With RPBE, we obtain for interstitial aluminum in Al₂Y (Fd3̄m, no. 227) (remark: not checked against measurements) an effective formation energy (stoichiometric crystal at 300 °C) of 3.58 eV.

Calculations on [In(C₇H₅O₃)(OH)(H₂O)₄]⁺ in aqueous solution (octahedral, singlet, ligand bound by 1 carboxyl O, protonated at phenolic O; ligand, in any protonation state: salicylate) with ωB97M-V/SMD//B3LYP-D4 with no outer waters yield an intrinsic atomic orbital charge on In of 1.64 e, an intrinsic atomic orbital charge on the salicylate ligand of -0.62 e, a mean intrinsic atomic orbital charge per water ligand of 0.15 e, an intrinsic atomic orbital charge on the hydroxide ligand of -0.61 e and an intrinsic atomic orbital charge on the most positive H of 0.439 e.

Calculations on gaseous HCOOMe (name: methyl formate) with B2GP-PLYP-D3(BJ)//ωB97X-D3(BJ) (remark: not checked against measurements; the ion is at best metastable) yield an adiabatic electron affinity (the anion is in loosely held pieces) of -0.12 eV and an anion vertical detachment energy (the anion is in loosely held pieces) of 4.05 eV.

With harmonic transition-state theory on optB88-vdW//rev-vdW-DF2, we obtain for *MoCl₂ → *MoCl + *Cl on Mo(110) predosed with carbon to 5.3 atoms nm⁻² (supercell area of 1.12 nm²) (remark: the same calculation in rev-vdW-DF2 missed its lab check on clean surfaces' barriers; the surface itself rearranges; the layer has a lower arrangement that the search missed; the layer rearranges into a higher form than its reference, and a lower one may exist) a log10 of the forward rate constant in s⁻¹ (200 °C) of 9.4, a log10 of the forward rate constant in s⁻¹ (300 °C) of 9.9 and a log10 of the forward rate constant in s⁻¹ (400 °C) of 10.3.

Calculations on a Zn atom (bonded to 4 O; 3.77 Å from the defect) at interstitial H (charge +1; as a hydroxyl; nearest metals Zn at 2.4 Å, In at 2.7 Å, In at 2.9 Å, Zn at 2.9 Å and In at 2.9 Å) in amorphous InGaZnO₄ with r2SCAN meta-GGA (remark: not checked against measurements; a learned potential made the glass; includes a lasting rearrangement of the glass; without the cell's charged background, about 0.2 eV higher per unit of positive charge; with the core hole its sign may differ) yield an initial-state Zn 1s binding-energy shift (relative to its element's mean in the defect-free film) of 0.11 eV and an initial-state Zn 1s binding-energy shift (relative to the same atom without the defect) of 0.22 eV.

With r²SCAN+rVV10, we obtain for polar orthorhombic (Pca21) HfO2 with In on 6.25% of the cation sites and compensating vacancies on 1.56% of the O sites ((111) film at -2% biaxial strain, one quasi-random Hf30In2O63 cell, single domain, axis 1 the long one and 3 along the polarization as counted from fluorite) (remark: not checked against measurements) an elastic constant C11 of 434 GPa, an elastic constant C22 of 420 GPa, an elastic constant C33 of 416 GPa, an elastic constant C23 of 147 GPa, an elastic constant C13 of 143 GPa and an elastic constant C12 of 182 GPa.

With r²SCAN on r²SCAN+rVV10 geometries, we obtain for a Si atom (in SiH3; bonded to 3 H, and to Si of the surface) of reacted SiH3(NEt2) (split into SiH3 (on Si) and C4H10N (on Si)) on clean Si(100)-p(2×2) with buckled dimers (at a coverage of 0.85/nm²) (remark: other products may be lower) a Bader charge of Si (ground state) of 1.94 e, a Bader charge of Si (with the core hole, counting its charge) of 0.84 e and an adsorbate's gain of Bader electrons with the core hole (which overstates the charge transfer) of 0.86.

Calculations on the interface between fcc Cu(111) and CsCl-type OsSi(110) (stack given from the bottom up, 18/8 in-plane cell matching, maximum strain 1.5%, parallel close-packed rows) with r2SCAN meta-GGA (remark: an idealized interface) yield an interlayer spacing (between the lower Cu and the upper OsSi) of 2.23 Å, a shortest Cu-Si distance (between the lower Cu and the upper OsSi) of 2.36 Å and a shortest Cu-Os distance (between the lower Cu and the upper OsSi) of 2.54 Å.

Calculations on the homogeneous gas-phase protolytic reaction between MoF₆ and HCl producing MoClF₅ and HF with ωB97X-D3(BJ) yield a Mo-F distance (reacting bond in the first reactant) of 1.82 Å, a Mo-F Mayer bond order (reacting bond in the first reactant) of 0.97, a Hirshfeld charge on the Mo in the first reactant of 1.15 e, a H-Cl distance (reacting bond in the second reactant) of 1.28 Å and a H-Cl Mayer bond order (reacting bond in the second reactant) of 0.99.

With B2GP-PLYP-D3(BJ)//ωB97X-D3(BJ), we obtain for the gas-phase dissociative electron attachment e⁻ + SiF3(NMe2) → SiF3 + NMe2⁻ (remark: not checked against measurements) a thermochemical threshold energy at 0 K of 4.04 eV.

With r²SCAN with semicore states, we obtain for an O atom (bonded to 2 In and 1 Ga at 1.90 to 2.14 Å) in amorphous InGaZnO_x (In/Ga/Zn molar ratio 2/1/1) (pristine structure from quench run 3) (remark: such values missed their lab check; a learned potential made the glass) a quadrupole coupling C_Q of ¹⁷O of 4.12 MHz.

With r²SCAN+rVV10, we obtain for rock salt Ga0.75Sc0.25N with Y on 16.7% of the cation sites (stress-free, one quasi-random Ga28Sc12Y8N48 cell) (remark: not checked against measurements) a lattice constant a of 4.441 Å.

Calculations on a Ga atom (bonded to 5 O at 1.80 to 1.99 Å) in amorphous In-Ga-Zn oxide (In:Ga:Zn = 3:1:2) (defect-free, quenched sample 6) with r²SCAN with semicore states (remark: such values missed their lab check; a learned potential made the glass) yield a quadrupole coupling C_Q of ⁷¹Ga of -6.3 MHz.

With r²SCAN with HSE06 band edges, we obtain for bismuth incorporated on the indium sublattice in c-In₂O₃ (Wyckoff position 24d, 6 O neighbors, mean distance 2.19 Å, chemical potentials referenced to the elemental phases (Δμi = 0)) (remark: not checked against measurements) a formation energy with Fermi level in mid gap of 1.12 eV and a most stable charge with Fermi level in mid gap of 2 e.

Calculations on an N atom (bonded to 3 Si at 1.73 to 1.77 Å; 3.2 Å from the defect's centre; 5.2 Å into the amorphous Si3N4 from the interface) at a Si dangling bond (backed by three N) (charge -1; 5.4 Å into the amorphous Si3N4 from the interface) in a stack of SiO₂/Si₃N₄ interface model 2 with HSE06 ΔSCF (remark: atoms' shifts narrowly missed their lab check; one small model of the interface; the defect has rebonded away from its first site) yield a core-level N 1s binding-energy shift (relative to the same atom without the defect) of -0.22 eV.

With a mean-field microkinetic model on r²SCAN+rVV10//rev-vdW-DF2 (worse than guessing on published processes), we obtain for thermal ALD of iridium on the Ir(111) surface by sequential exposure to dicarbonyl(ethylcyclopentadienyl)iridium(I) and CH₃CH(CH₃)OH (doses: 10 Pa for 2 s then 100 Pa for 10 s, with 5 s purges) (remark: this model missed its lab check; the precursor already loosens a ligand as it lands; the model has no sink for the precursor's carbon, so any that stays limits growth; no growth of Ir, with solid C favoured; that may be false, as this functional puts deposition too far uphill) a net Ir growth per cycle (200 °C) of 0.00 atoms/nm².